DFT results

Formula; Symmetry; System; Functional; Result
yttrium gadolinium oxide YGdO3; P3m1; +2% strain along [1-100], no Poisson relaxation; DFT (PBEsol); "average distance from each atom to its closest neighbor 2.293 Å; smallest first-neighbour distance of gadolinium 2.236 Å; maximum first-shell Gd–neighbour separation r_max 2.604 Å"
Hg3S2Se; P3m1; -; Stillinger-Weber (force field); wavenumber of the lowest-lying optical phonon at the Brillouin zone centre (negative if imaginary) 42.12 cm^-1
TiSiO4; P2; -; SevenNet-0 (machine-learned potential); atomic volume 17 Å³/atom
InGa2AsBi2; Cm; -; r2SCAN meta-GGA; average distance from the Ga site to its 4 nearest neighbors 2.661 Å